DFT results

crystal; space group; method; volume [Å³/atom]
Hf₃CsTe₂; P4/mmm; r2SCAN+rVV10; 26.9